{"compound": "clean (111) surface of aluminum", "system": "surface Al atom (bonded to 9 Al, and to Ta of the adsorbate; level with the adsorbate-free surface's top heavy atom) beside intact adsorbed TaCl5, coverage = 0.91/nm2", "method": "r²SCAN+rVV10", "minimum Al–Al bond length [Å]": 2.77, "longest Al–Al bond length [Å]": 3.01, "Al–Ta bond length to the adsorbate [Å]": 2.74}